Calculated properties

Crystal & Functional & Remark & Result \\
\hline
barium calcium tungstate (110) covered by scandium digermanide (010) & r2SCAN+rVV10 & - & shortest distance across 2.03 Å; interface dipole 0.12 eV \\
amorphous-SiO$_{2}$/mostly crystalline HfO$_{2}$ interface with an oxide layer of Ti and Ta in a 75:25 ratio & r2SCAN & a learned potential made the glass & threshold shift -0.002 V; added thickness 2.678 Å; energy per cation from its crystalline oxide 0.156 eV \\